Simulation summary

Crystal; Case; Theory; Remark; Average distance from each atom to its closest neighbor [Å]; Film thickness t from the outermost nuclear positions [Å]; Closest atom–atom distance [Å]
zinc-blende CuBr(110) slab; 15.8 Å thick; GGA-PBEsol; doubtful: the cells may differ in a second way, such as a distortion that only some of them made, so their differences needn't come from the stated change; 2.387; 14.19; 2.355